DFT results

[DFT-r2SCAN] SrBaGeSe4 (space group Pm, No. 6): mean high-frequency relative permittivity = 5.339, orientationally averaged refractive index in the long-wavelength limit = 2.311
[DFT-r2SCAN] Bi2YLaO4Se2 (space group Amm2, No. 38): mean high-frequency relative permittivity = 7.640, orientationally averaged refractive index in the long-wavelength limit = 2.764
[DFT-r2SCAN] Fr4SeS5 (space group Cm, No. 8): mean high-frequency relative permittivity = 3.748, orientationally averaged refractive index in the long-wavelength limit = 1.936
[EV93] SbInO3 (space group R3c, No. 161): mean high-frequency relative permittivity = 4.591, orientationally averaged refractive index in the long-wavelength limit = 2.143, Δn (n_e − n_o) = -0.101
[DFT-PBEsol] ZrSi3C4 (space group P-4m2, No. 115) (remark: doubtful): mean high-frequency relative permittivity = 10.69, orientationally averaged refractive index in the long-wavelength limit = 3.269
[r²SCAN+D4] BiSrCsBr6 (space group P312, No. 149), (11-20) plane strained biaxially by -0.8%: mean high-frequency relative permittivity = 2.906, orientationally averaged refractive index in the long-wavelength limit = 1.705
[SOGGA] AlKSeTe (space group I212121, No. 24), at the lattice parameters of AgAlSeTe: mean high-frequency relative permittivity = 5.430, orientationally averaged refractive index in the long-wavelength limit = 2.330
[HLE16] Mg2Pb2SeTe3 (space group P-4m2): mean high-frequency relative permittivity = 5.271, orientationally averaged refractive index in the long-wavelength limit = 2.296, Δn (n_e − n_o) = 0.102
[HLE16] Hf3Sr2S8 (space group C2/m, No. 12): mean high-frequency relative permittivity = 5.296, orientationally averaged refractive index in the long-wavelength limit = 2.301
[DFT (LDA)] Ca4PBiBr2 (space group P2/m, No. 10) (remark: doubtful): mean high-frequency relative permittivity = 7.399, orientationally averaged refractive index in the long-wavelength limit = 2.720
[DFT-r2SCAN] Ca3GaAsO3 (space group P63/mmc) (remark: doubtful): mean high-frequency relative permittivity = 5.574, orientationally averaged refractive index in the long-wavelength limit = 2.361
[DFT-r2SCAN] NaGaGeSe2S2 (space group C2): mean high-frequency relative permittivity = 4.953, orientationally averaged refractive index in the long-wavelength limit = 2.226
[DFT-r2SCAN] LiNaLa2Sr2S2Se4 (space group Amm2, No. 38): mean high-frequency relative permittivity = 5.385, orientationally averaged refractive index in the long-wavelength limit = 2.321
[DFT-r2SCAN] Ac2NOCl (space group I-4m2, No. 119): mean high-frequency relative permittivity = 4.626, orientationally averaged refractive index in the long-wavelength limit = 2.151
[DFT-r2SCAN] Ca2BeO3 (space group Imm2, No. 44): mean high-frequency relative permittivity = 3.664, orientationally averaged refractive index in the long-wavelength limit = 1.914
[DFT-PBEsol] In2TlCsI4 (space group P2/m, No. 10), +1% uniaxial deformation along [010]: mean high-frequency relative permittivity = 5.597, orientationally averaged refractive index in the long-wavelength limit = 2.366